With r2SCAN+rVV10, we obtain for Ca3GeSe2S2 [P21, #4] a bulk modulus B of 50 GPa.

With the study of doping limits (r2SCAN, against HSE06's band edges), we obtain for Pr2SiO4Te [P21/c, #14] a Fermi-level limit for hole doping, measured upward from the top of the valence band of -0.43 eV.

Calculations on Na2Hg3In [P-6m2] with r2SCAN+rVV10 yield a density of 8.95 g/cm³, an E_hull (compound itself excluded from the hull) of -3 meV per atom, an E_coh per atom of 1.45 eV per atom and a total DOS at the Fermi energy of 0.28 per eV per atom.

Calculations on Zr5Pt2In4 [Pnma, #62] with r2SCAN meta-GGA yield a bulk modulus B of 120 GPa.

Calculations on beta-AgGaO2 with HSE06 with spin-orbit coupling where it matters, over all directions yield an electron band mass of 0.28 m_e.

With HSE06 hybrid DFT, we obtain for EuAg15BeAl7B8O32 [P1, #1] a calculated bandgap energy of 0.1 eV.

Calculations on BeGeN2 [Pmc21, #26] with r2SCAN meta-GGA yield a density of 4.96 g/cm³ and an E_coh per atom of 5.08 eV per atom.

Calculations on Na2Li2ZnTeO6(001) [Fddd, #70] with r2SCAN meta-GGA yield an E_surf of 0.5 J/m2.